CNb2 (P-3m1, no. 164); DFT (PBE); E_form -0.57 eV atom⁻¹; vs observed: CNb2 (cph metal sublattice): formation enthalpy -195 kJ/mol (298 K)
Cs2F6Si (Fm-3m, no. 225); PET-MAD-S 1.6 (machine-learned potential); E_form -3.45 eV atom⁻¹; vs observed: formation enthalpy -2801 kJ/mol (298 K)
K4NbS12Ta3 (R3m, no. 160); DFT (PBEsol); E_form -1.02 eV atom⁻¹
ScGaIn2O6 (R3); RPBE (remark: doubtful: it includes the strain energy of another functional's geometry); E_form -1.85 eV atom⁻¹
LaCuOSe (P4/nmm); DFT (PBEsol); E_form -2.05 eV atom⁻¹
Ge2S5Se3Sn2 (Cm, no. 8); SCAN (remark: doubtful: it includes the strain energy of another functional's geometry); E_form -0.30 eV atom⁻¹
S4Sc2Zn thiospinel; DFT (PBEsol); E_form -1.63 eV atom⁻¹
NiRu3GeSi (Pmn21); r2SCAN meta-GGA; E_form -0.24 eV atom⁻¹
BaCdFSb (P4/nmm, no. 129); DFT (PBE); E_form -1.80 eV atom⁻¹
GeO8Si2Sn (P1, no. 1); DFT (PBE); E_form -2.02 eV atom⁻¹
CoFe6Ni2Pd (P4mm, no. 99); MACE-MPA-0 (machine-learned potential) (remark: doubtful: it relaxed to a cell whose proportions differ from the given one's by over 8%); E_form 0.01 eV atom⁻¹
AlGaIn3N8Sc3 (Cm, no. 8); DFT-LDA; E_form -1.05 eV atom⁻¹
In6Ga6S6TeSe5 (P31m); PBE+D3(BJ); E_form -0.51 eV atom⁻¹
Ge2O8SiSn (P2, no. 3); DFT (PBEsol); E_form -1.98 eV atom⁻¹
ordered Ga0.8Al0.2P (I-4m2, no. 119); RPBE (remark: doubtful: it includes the strain energy of another functional's geometry); E_form -0.46 eV atom⁻¹
Ba2Co2HfMg3Zr (Pm, no. 6); PET-OMat-S (machine-learned potential); E_form 0.12 eV atom⁻¹